First-principles data

HfTi2Ta3N6 (space group Pmm2) was studied in r²SCAN, where its volume equals 10.5 Å3/atom.
ZrMo2IrSi4 (space group Pm) was studied in PET-OMat-S (machine-learned potential), where its volume equals 15.0 Å3/atom.
Within PBE+D3(BJ), SrPbSiGeO6 (space group Pmmm) (biaxial ε_∥ = -1.5%, (001) plane) is found to have a volume of 10.7 Å3/atom.
Within PBEsol, Ta6PtAl (space group Pm-3) is found to have a volume of 17.0 Å3/atom.